Crystal, Space group, Theory, Result
rhombohedral Ba3Zr2S6, #167, r²SCAN+rVV10, average net Bader charge per Ba atom 1.45 e; average net Bader charge per Zr atom 1.92 e; average net Bader charge per S atom -1.36 e
orthorhombic TmCo3P2, #59, r²SCAN, average net Bader charge per Tm atom 1.66 e; average net Bader charge per Co atom -0.01 e; average net Bader charge per P atom -0.82 e
rhombohedral Y2Au6Al3, #167, r²SCAN, average net Bader charge per Y atom 1.87 e; average net Bader charge per Au atom -1.50 e; average net Bader charge per Al atom 1.76 e
triclinic CsEuTe3O8, #2, r²SCAN, average net Bader charge per Cs atom 0.90 e; average net Bader charge per Eu atom 2.19 e; average net Bader charge per Te atom 2.35 e; average net Bader charge per O atom -1.26 e
tetragonal La2Ir4CuSn3, #115, r²SCAN, average net Bader charge per La atom 1.66 e; average net Bader charge per Ir atom -1.21 e; average net Bader charge per Cu atom 0.06 e; average net Bader charge per Sn atom 0.49 e
rhombohedral Cs4La3USe8, #166, r²SCAN+rVV10, average net Bader charge per Cs atom 0.77 e; average net Bader charge per La atom 1.85 e; average net Bader charge per U atom 1.86 e; average net Bader charge per Se atom -1.31 e
triclinic C14H38N8NiO12, #2, r²SCAN+rVV10, average net Bader charge per N atom -0.98 e; average net Bader charge per H atom 0.31 e; average net Bader charge per Ni atom 1.24 e; average net Bader charge per C atom 0.62 e; average net Bader charge per O atom -1.15 e
orthorhombic YZr2Ga, #63, r²SCAN, average net Bader charge per Y atom 1.55 e; average net Bader charge per Zr atom 0.25 e; average net Bader charge per Ga atom -2.06 e
monoclinic Cs2CdV2O6Cl2, #8, r²SCAN, average net Bader charge per Cs atom 0.90 e; average net Bader charge per Cd atom 1.33 e; average net Bader charge per V atom 2.24 e; average net Bader charge per O atom -1.02 e; average net Bader charge per Cl atom -0.73 e
La2SnO2, I4/mmm, r²SCAN, average net Bader charge per La atom 1.95 e; average net Bader charge per Sn atom -1.19 e; average net Bader charge per O atom -1.35 e
tetragonal Cs4VCl6, #128, r²SCAN+U+rVV10, average net Bader charge per Cs atom 0.86 e; average net Bader charge per V atom 1.44 e; average net Bader charge per Cl atom -0.81 e
orthorhombic Rh6AuGa5, #65, r²SCAN, average net Bader charge per Rh atom -0.52 e; average net Bader charge per Au atom -0.35 e; average net Bader charge per Ga atom 0.69 e
orthorhombic Li4SbS4, #63, r²SCAN, average net Bader charge per Li atom 0.89 e; average net Bader charge per Sb atom 1.41 e; average net Bader charge per S atom -1.24 e
orthorhombic Y3Ga2Al, #62, r²SCAN, average net Bader charge per Y atom 1.49 e; average net Bader charge per Ga atom -2.17 e; average net Bader charge per Al atom -0.11 e
tetragonal LaPdIn6, #123, r²SCAN, average net Bader charge per La atom 1.44 e; average net Bader charge per Pd atom -0.89 e; average net Bader charge per In atom -0.09 e
hexagonal NbWRh6, #187, r²SCAN, average net Bader charge per Nb atom 1.49 e; average net Bader charge per W atom 1.09 e; average net Bader charge per Rh atom -0.43 e